First-principles data

Q: What does r²SCAN+rVV10 give for NaAlSiO4 (P1, no. 1)?
A: The static relative permittivity is 5.2.
Experimentally, NaAlSiO4 (nepheline, P63) has a static permittivity of 6.82 (natural mineral).

Task: estimate the r²SCAN+rVV10 result for TlNdTe2 (R-3m, no. 166).
Answer: static relative permittivity 20.7